| Compound | Symmetry | Functional | Theoretical E_gap [eV] |
|---|---|---|---|
| orthorhombic Pb₅STeSe₃ | Imm2, orthorhombic | HSE12 | 0.9 |